Computed values

Crystal, System, Theory, Remark, "O 1s core ionization energy (relative to the vacuum level of the surface with no adsorbate, calibrated using one experimental peak) [eV]", O 1s binding energy shift relative to the substrate peak [eV]
amorphous HfO2 surface at a coverage of 6.7 F atoms per nm², "surface O atom (bonded to O and 3 Hf; 4.7 Å below the adsorbate-free surface's top heavy atom; one of 2 alike) beside reacted F2 (split into 2 × F (on Hf)), surface concentration Γ = 0.84 nm⁻²", PBEsol ΔSCF on r2SCAN+rVV10 geometries, "its lab check passed, but had no case like this; one small patch, and a learned potential made the glass; the surface is metastable, as it has a lower form; other products may be lower; less sure, as electrons probably drifted into a level that the hole pulls down", 538.15, 2.37
amorphous SiO2 with 2.1 OSiMe3 and 2.1 OH per nm², "O atom (in C3H6O2; bonded to C, and to Si of the surface) of reacted EtCOOH (turned into C4H9O2 (with CH3 from the slab, on Si)), coverage 0.69 per nm²", PBEsol ΔSCF on r2SCAN+rVV10 geometries, "its lab check passed, but had no case like this; one small patch, and a learned potential made the glass; the surface is metastable, as it has a lower form; other products may be lower", 536.59, -0.95